With PET-OMAD-S (machine-learned potential), we obtain for C1 N2 Nb1 W2 (Amm2, orthorhombic) a mean atomic volume of 10.4 Å^3/atom.
With DFT (r2SCAN), we obtain for Ta3In (P4/mmm) a mean atomic volume of 18.8 Å^3/atom.
With hybrid DFT (HSE06), we obtain for N2 Ta1 W1 (Cmc2₁, orthorhombic) a mean atomic volume of 10.3 Å^3/atom.
Calculations on Li3 P1 S1 Se3 (Cm, monoclinic) with SevenNet-0 (machine-learned potential) yield a mean atomic volume of 22.9 Å^3/atom.